| Crystal | Symmetry | System | Theory | Remark | Result |
|---|---|---|---|---|---|
| the gas-phase reaction ScEt3 + NH3 → ScEt2(NH2) + C2H6 | - | - | ωB97M-V//PBE0-D3(BJ) | not checked against measurements | reaction enthalpy at 298 K -123.5 kJ/mol; Gibbs energy of reaction at 298 K and 1 bar -122 kJ/mol; Gibbs energy of reaction at 500 K and 1 bar -122 kJ/mol; Gibbs energy of reaction at 700 K and 1 bar -123 kJ/mol |
| zinc-blende GaAs | F-43m | P on Ga's site, charge +1, 1 unpaired electron, no free-carrier scattering, 1e20 defects/cm³ | r²SCAN + T-matrix and Boltzmann transport | this method missed its lab check on dopants that give free carriers; the defect's scattering is probably a little low; leaves out scattering by the defect's spin or reorientation | reduction of the lattice thermal conductivity at 300 K 59 %; added thermal resistivity at 300 K 34 m K/kW |
| gaseous CFBrI⁻ | - | singlet, anion of: bromofluoroiodomethyl radical | ωB97X-D3(BJ) | - | Hirshfeld charge on the C atom -0.16 e; Hirshfeld charge on the F atom -0.12 e; Hirshfeld charge on the Br atom -0.32 e; Hirshfeld charge on the I atom -0.40 e |
| a-InGaZnO4 (cooling rate 270 K/ps) | - | O atom (bonded to 2 In and 1 Zn; 3.89 Å from the defect) at interstitial H (charge +1; as a hydroxyl; nearest metals Zn at 2.2 Å, Ga at 2.4 Å, Zn at 2.6 Å, Zn at 2.7 Å and In at 2.7 Å) | LAK on r²SCAN geometries | such values missed their lab check; a learned potential made the glass | quadrupole coupling C_Q of ¹⁷O 4.58 MHz |
| gas-phase ion-pair formation e⁻ + ZnCp → Zn⁺ + Cp⁻ + e⁻ | - | - | B2GP-PLYP-D3(BJ)//ωB97X-D3(BJ) | not checked against measurements | thermochemical threshold energy at 0 K 8.18 eV |
| gas-phase dissociative ionization e⁻ + NiCl2(SMe2) → NiCl(SMe2) + Cl⁺ + 2 e⁻ | - | - | B2GP-PLYP-D3(BJ)//ωB97X-D3(BJ) | not checked against measurements; the double hybrid and the other functionals disagree | thermochemical threshold energy at 0 K 15.48 eV |
| AuAl | P21/m | antisite Al on the Au sublattice (AlAu), Au 2e site, nearest neighbor Al at 2.59 Å, β = 92° | PBEsol + defect scattering theory | not checked against measurements | residual resistivity in the dilute limit (averaged over directions) 6.90 μΩ cm per at.% |
| reaction Me-amd* + O* → CH3NC(CH3)NCH2* + OH* on Rh(111) | - | Me-amd: N,N'-dimethylacetamidinate | harmonic transition-state theory on r²SCAN+rVV10//rev-vdW-DF2 | the same calculation in rev-vdW-DF2 missed its lab check on barriers; the slab's lower magnetic state isn't used | log10 of the forward rate constant in s⁻¹ (200 °C, per site at unit coverages) 1.6; log10 of the forward rate constant in s⁻¹ (300 °C, per site at unit coverages) 3.5; log10 of the forward rate constant in s⁻¹ (400 °C, per site at unit coverages) 4.9; log10 of the backward rate constant in s⁻¹ (300 °C, per site at unit coverages) 1.6 |
| isolated Ru adatom on Ir(111) | - | adsorption only, no surface reaction | GGA-PBEsol | the same calculation in r2SCAN+rVV10 missed its lab check | binding energy against the free atom (positive if bound) 5.67 eV |
| HCHO on unpassivated NiAl(110) | - | undissociated, 1.08 molecules/nm² | rev-vdW-DF2 | - | shortest bond from adsorbate C to surface Ni 1.95 Å |
| La3Sn5 | Cmcm | crystal structure from r2SCAN, cell edges b, a, c in order of increasing length | r²SCAN with spin–orbit coupling | - | ballistic conductance per area (across the (001) plane) 0.291 ×10¹⁵ S/m²; ballistic conductance per area (across the (100) plane) 0.240 ×10¹⁵ S/m²; ballistic conductance per area (across the (010) plane) 0.222 ×10¹⁵ S/m²; ballistic conductance per area (across the (110) plane) 0.232 ×10¹⁵ S/m²; ballistic conductance per area (across the (101) plane) 0.277 ×10¹⁵ S/m²; ballistic conductance per area (across the (011) plane) 0.259 ×10¹⁵ S/m² |
| In-Ga-Zn oxide (amorphous, 3:1:2 metal atomic ratio) | - | Ga atom (bonded to 4 O; 3.91 Å from the defect) at an O vacancy holding two H (charge 0; as two H on metals; the missing O was bonded to 4 In; nearest metals In at 1.9 Å, In at 2.2 Å, In at 2.4 Å, In at 2.4 Å and Ga at 3.4 Å) | r2SCAN meta-GGA | not checked against measurements; a learned potential made the glass; with the core hole its sign may differ | initial-state Ga 1s binding-energy shift (relative to its element's mean in the defect-free film) 0.30 eV; initial-state Ga 1s binding-energy shift (relative to the same atom without the defect) 0.05 eV |
| gaseous MnMe | - | name: methylmanganese | ωB97X-D3(BJ) | a ground state's spin is unsure | Hirshfeld charge on the Mn atom 0.29 e; Hirshfeld charge on the methyl ligand -0.29 e; Hirshfeld spin population on the Mn atom 5.82; Hirshfeld spin population on the methyl ligand 0.18 |
| reaction Ta(N(CH3)2)3* → Ta(N(CH3)2)2* + N(CH3)2* on N-terminated ε-TaN(10-11) | - | - | optB88-vdW//rev-vdW-DF2 | this method puts whole depositions too far uphill | reaction energy (each species adsorbed separately) -0.43 eV |
| zinc blende AlN with Mg on 4.17% of the cation sites and V on 2.08% of the cation sites | - | stress-free, one quasi-random Al45Mg2VN48 cell | r²SCAN+rVV10 | - | effective coordination number of Al 4.0; mean bond length of Al 1.890 Å; effective coordination number of V 4.0; mean bond length of V 1.820 Å; effective coordination number of Mg 4.0; mean bond length of Mg 2.028 Å |
| hydroxylated monoclinic HfO2(001), with 7.6 bridging OH per nm² | - | reaction O-H* + ZrCl4 → O-ZrCl3* + HCl (first ligand exchange), in-plane supercell area of 1.06 nm² | rev-vdW-DF2//r²SCAN+rVV10 | not checked against measurements | adsorption energy before reaction (negative if bound) -2.49 eV; reaction energy (from the separated reactants to the separated products) -1.28 eV; reaction energy (from the separated reactants to the separated products, at the best site found) -1.74 eV; reaction energy (from the separated reactants to the adsorbed products, before desorption) -1.85 eV; desorption energy of the gaseous product 0.57 eV |